Within transition-state theory on optB88-vdW//r2SCAN+rVV10, the reaction C2H3O2* → C2H3O* + O* at a full inhibitor layer of acetic acid (bound by AcOH → C2H3O2* + ½ H2; 5.6 per nm²) on bare TiN(100) (1.78 nm² cell) (remark: r2SCAN+rVV10 missed its lab check on layers' densities and losses; faster ways of decomposing weren't searched; the product can fall back, so it assumes a further step that takes 1 s; the products may lie far above their lowest places; with estimated vibrations) is found to have a log10 of the net rate per site in s⁻¹, ignoring competing reactions (150 °C) of -22.1, a log10 of the net rate per site in s⁻¹, ignoring competing reactions (250 °C) of -17.9, a log10 of the net rate per site in s⁻¹, ignoring competing reactions (350 °C) of -15.0 and a log10 of the net rate per site in s⁻¹, ignoring competing reactions (450 °C) of -13.0. Within transition-state theory on optB88-vdW//r2SCAN+rVV10, the reaction Hf(NMe2)4 → C8H23HfN4* + H* (by C-H scission; Hf(NMe2)4 = tetrakis(dimethylamido)hafnium) at a full inhibitor layer of benzenethiol (bound by PhSH → C6H5S* + ½ H2; 1.9 per nm²), less one molecule per cell, on clean (0001) facet of Ru (1.57 nm² surface unit cell, gas-phase pressure of 10 Pa) (remark: not checked against measurements; assumes that the H is carried off; with estimated vibrations) is found to have a log10 of the net rate per site in s⁻¹, ignoring competing reactions (150 °C) of 4.1, a log10 of the net rate per site in s⁻¹, ignoring competing reactions (250 °C) of 4.1 and a log10 of the net rate per site in s⁻¹, ignoring competing reactions (350 °C) of 4.0.